DFT results

r2SCAN gives trigonal Li3 Mg2 Sb1 Te2 (P3m1, trigonal) an energy of formation of -0.97 eV/atom. r2SCAN gives tetragonal Ni2 Pa1 Si2 (I4/mmm, tetragonal) an energy of formation of -0.79 eV/atom. Experiment gives LiNH2 (I-4) a formation enthalpy of -182 kJ/mol (tetragonal, 298 K). r2SCAN+rVV10 predicts that alpha-lithium amide has an energy of formation of -0.59 eV/atom. r2SCAN predicts that YCoGa (Pnma) has an energy of formation of -0.46 eV/atom. r2SCAN gives rhombohedral C6 Ca2 Ga1 Ir1 (R3m, rhombohedral) an energy of formation of -0.30 eV/atom. r2SCAN gives cubic Li1 Lu2 Pt1 (Fm-3m, cubic) an energy of formation of -0.76 eV/atom. r2SCAN gives tetragonal Lu1 Ru1 Ta8 (P4/nmm, tetragonal) an energy of formation of -0.11 eV/atom. r2SCAN gives orthorhombic Al1 Li3 O5 Si1 (Pna21, orthorhombic) an energy of formation of -2.84 eV/atom. r2SCAN+rVV10 predicts that monoclinic Cu1 O4 P1 (C2/c, monoclinic) has an energy of formation of -1.62 eV/atom. r2SCAN gives BaCu2Te2 (Pnma) an energy of formation of -0.86 eV/atom. r2SCAN+rVV10 gives tetragonal Ag1 Al1 Ge1 Se4 (I-4, tetragonal) an energy of formation of -0.53 eV/atom. r2SCAN predicts that tetragonal Ga2 Ir1 La1 Si1 (I4mm, tetragonal) has an energy of formation of -0.80 eV/atom. r2SCAN+rVV10 predicts that tetragonal Sb1 Si2 Ta5 (I4/mcm, tetragonal) has an energy of formation of -0.46 eV/atom. r2SCAN+rVV10 predicts that tetragonal Cs1 P2 Ru2 (P4/mmm, tetragonal) has an energy of formation of -0.24 eV/atom. r2SCAN predicts that hexagonal Ba1 Ir3 P2 (P6/mmm, hexagonal) has an energy of formation of -0.63 eV/atom. r2SCAN gives orthorhombic Ga3 Ge2 Ir1 Sc3 (Ima2, orthorhombic) an energy of formation of -0.70 eV/atom. r2SCAN predicts that BaSrO2 (R-3m) has an energy of formation of -2.85 eV/atom. r2SCAN predicts that descloizite (lead zinc vanadate hydroxide) has an energy of formation of -1.92 eV/atom. r2SCAN gives VAlB4 (P6/mmm) an energy of formation of -0.38 eV/atom. r2SCAN predicts that cubic Li1 Pt1 Sn2 (Fm-3m, cubic) has an energy of formation of -0.32 eV/atom. Experiment gives BaI2 (PbCl2 type, Pnma) a formation enthalpy of -144 kcal/mol (298 K). r2SCAN predicts that cubic BaI2 (barium iodide) (Fm-3m, cubic) has an energy of formation of -2.08 eV/atom. r2SCAN gives cubic Au2 Sn1 Y1 (Fm-3m, cubic) (ISPIN = 1) an energy of formation of -0.70 eV/atom. r2SCAN predicts that tetragonal La2 Mg1 Ni2 (P4/mbm, tetragonal) has an energy of formation of -0.25 eV/atom. r2SCAN gives orthorhombic B1 Ca1 O4 Sc1 (Pnma, orthorhombic) an energy of formation of -3.36 eV/atom.